fluorinated β-Ga2O3 (010) surface with an F coverage of 11.6 nm⁻², ligand transfer F* + Al(C2H5)3 → C2H5* + AlF(C2H5)2, which hands C2H5 to a top Ga atom (originally bonded to 3 F and 2 O), 1.37 nm² surface cell / ωB97M-V//r²SCAN+rVV10 (remark: r2SCAN+rVV10 missed its lab check on barriers; the saddle may be that of another motion; the surface is metastable, as it has a lower form) / transition state energy with respect to the separated reactants: -2.44 eV / reverse reaction barrier with the products still adsorbed: 0.64 eV / overall activation barrier including product desorption (maximum energy increase from any state to a subsequent one): 1.88 eV
bare (100) face of TiN, reaction RuCp2 → C10H9Ru* + H* (by C-H scission, with the H going to the surface's N; RuCp2 = bis(cyclopentadienyl)ruthenium) at a full inhibitor layer of acetic acid (bound by AcOH → C2H3O2* + ½ H2; 5.6 per nm²), 1.78 nm² supercell / rev-vdW-DF2//r²SCAN+rVV10 (remark: not checked against measurements; a higher saddle may lie on the way) / ETS relative to the separated reactants: 3.19 eV / barrier height measured from the adsorbed state: 3.60 eV / change in transition-state energy on inhibition, inhibited minus uninhibited, most favourable site on each surface: 2.78 eV
dehydrated a-SiO2 (1.4 free OH nm⁻², strained and exposed Si), reaction [C6H6N]* + Ru(tmm)(CO)3 → [C6H6N]Ru(tmm)(CO)2* + CO (Ru(tmm)(CO)3 = tricarbonyl(trimethylenemethane)ruthenium) at a full inhibitor layer of aniline (bound by aniline → C6H6N* + H*; 1.4 per nm²), less one molecule per cell,, 1.45 nm² supercell / rev-vdW-DF2//r²SCAN+rVV10 (remark: not checked against measurements; an unconfirmed saddle; one patch of a glass that a learned potential made; the slab has a lower form) / ETS relative to the separated reactants: 1.51 eV / barrier height measured from the adsorbed state: 2.08 eV
clean ruthenium (0001) surface, reaction Ru(tmm)(CO)3 → C7H5O3Ru* + H* (by C-H scission; Ru(tmm)(CO)3 = tricarbonyl(trimethylenemethane)ruthenium) at a full inhibitor layer of ethanethiol (bound by EtSH → C2H5S* + ½ H2; 6.3 per nm²), 1.57 nm² supercell / rev-vdW-DF2//r²SCAN+rVV10 (remark: not checked against measurements; a higher saddle may lie on the way; the inhibitors move aside, over an unknown barrier) / ETS relative to the separated reactants: 2.83 eV / barrier height measured from the adsorbed state: 3.11 eV / change in transition-state energy on inhibition, inhibited minus uninhibited, most favourable site on each surface: 5.86 eV
dimerized Si(100)-(2×1) surface saturated with one H atom per dimer atom, reaction Si-H* + MoCl5 → Si-MoCl4* + HCl at a full inhibitor layer of butylphosphonic acid (bound by BuPO3H2 + H* → PC4H10O3* + H2; 5.1 per nm²), less one molecule per cell,, 1.18 nm² supercell / r²SCAN+rVV10 (remark: not checked against measurements; a higher saddle may lie on the way; an unconfirmed saddle) / ETS relative to the separated reactants: 2.25 eV / barrier height measured from the adsorbed state: 2.93 eV / change in transition-state energy on inhibition, inhibited minus uninhibited, most favourable site on each surface: 2.23 eV
OH-terminated amorphous HfO2 (6.7 OH nm⁻²), reaction O-H* + Hf(NEtMe)4 → O-Hf(NEtMe)3* + HNEtMe (Hf(NEtMe)4 = tetrakis(ethylmethylamido)hafnium) at a full inhibitor layer of acetylacetone (enol) (bound by Hacac + OH* → C5H7O2* + H2O; 3.3 per nm²), less one molecule per cell,, 1.19 nm² supercell / rev-vdW-DF2//r²SCAN+rVV10 (remark: not checked against measurements; one patch of a glass that a learned potential made) / ETS relative to the separated reactants: 1.05 eV / change in transition-state energy on inhibition, inhibited minus uninhibited, most favourable site on each surface: 2.81 eV / ΔE, separated reactants → adsorbed products: 1.08 eV / reaction energy between isolated reactants and isolated products: 1.28 eV
bare Cu(111), reaction [C6H6N]* + HfCpCl3 → Cl* + [C6H6N]Hf(C5H5)Cl2 (HfCpCl3 = trichloro(cyclopentadienyl)hafnium) at a full inhibitor layer of aniline (bound by aniline → C6H6N* + ½ H2; 5.4 per nm²), 1.48 nm² cell / optB88-vdW//r²SCAN+rVV10 (remark: not checked against measurements; a surface atom is drawn up, over an unknown barrier; an inhibitor lifts off the surface, over an unknown barrier; from a constrained structure, not a true saddle; includes a rearrangement of the surface; the top may be a constrained point on the way into the layer; the true top may be higher) / ETS relative to the separated reactants: 0.75 eV / barrier height measured from the adsorbed state: 1.35 eV
amorphous Al2O3 with 7.2 OH per nm², reaction O-H* + AlMe2(OiPr) → O-AlMe2* + iPrOH (AlMe2(OiPr) = isopropoxodimethylaluminium) at a full inhibitor layer of aniline (bound by aniline + OH* → C6H6N* + H2O; 4.5 per nm²), less one molecule per cell,, 1.11 nm² cell / r²SCAN+rVV10 (remark: not checked against measurements; an unconfirmed saddle; one patch of a glass that a learned potential made; the slab has a lower form) / ETS relative to the separated reactants: -0.24 eV / barrier height measured from the adsorbed state: 0.80 eV / change in transition-state energy on inhibition, inhibited minus uninhibited, most favourable site on each surface: 2.17 eV
OH-terminated amorphous TiO2 (4.1 OH nm⁻²), reaction Ru(tmm)(CO)3 → Ru(tmm)(CO)2* + CO (Ru(tmm)(CO)3 = tricarbonyl(trimethylenemethane)ruthenium) at a full inhibitor layer of butanethiol (bound by BuSH + OH* → C4H9S* + H2O; 2.7 per nm²), less one molecule per cell,, 1.46 nm² supercell / r²SCAN+rVV10 (remark: not checked against measurements; from a constrained structure, not a true saddle; one patch of a glass that a learned potential made) / ETS relative to the separated reactants: 1.13 eV / barrier height measured from the adsorbed state: 1.74 eV / change in transition-state energy on inhibition, inhibited minus uninhibited, most favourable site on each surface: 0.15 eV
amorphous Si3N4 with 4.3 NH2 and 4.3 NH per nm², reaction [C4H7O2]* + HfCp(NMe2)3 → NMe2* + [C4H7O2]Hf(C5H5)(NMe2)2 (HfCp(NMe2)3 = (cyclopentadienyl)tris(dimethylamido)hafnium) at a full inhibitor layer of butanoic acid (bound by nPrCOOH + NH2* → C4H7O2* + NH3; 4.3 per nm²), 1.16 nm² cell / optB88-vdW//r²SCAN+rVV10 (remark: not checked against measurements; from a constrained structure, not a true saddle; its edge-sharing tetrahedra may be unusually reactive; one patch of a glass that a learned potential made; the slab has a lower form) / ETS relative to the separated reactants: 5.74 eV / barrier height measured from the adsorbed state: 6.91 eV
clean molybdenum (110) surface, reaction [C4H7O]* + Mo(cht)(CO)3 → [C4H7O]Mo(cht)(CO)2* + CO (Mo(cht)(CO)3 = tricarbonyl(cycloheptatriene)molybdenum) at a full inhibitor layer of butanal (bound by butanal → C4H7O* + ½ H2; 5.9 per nm²), 1.54 nm² supercell / optB88-vdW//r²SCAN+rVV10 (remark: not checked against measurements; from a constrained structure, not a true saddle) / ETS relative to the separated reactants: 3.21 eV / barrier height measured from the adsorbed state: 3.92 eV
hydroxylated m-ZrO2(-111) with 4.5 bridging OH/nm², reaction O-[C4H12NSi]* + Hf(NMe2)4 → O-Hf(NMe2)3* + [C4H12NSi]NMe2* (Hf(NMe2)4 = tetrakis(dimethylamido)hafnium) at a full inhibitor layer of bis(dimethylamino)dimethylsilane (bound by SiMe2(NMe2)2 + H* → SiC4H12N* + C2H7N; 2.3 per nm²), 1.33 nm² supercell / ωB97M-V//r²SCAN+rVV10 (remark: not checked against measurements; from a constrained structure, not a true saddle; the reference layer relaxed to a lower form) / ETS relative to the separated reactants: 2.96 eV / barrier height measured from the adsorbed state: 3.63 eV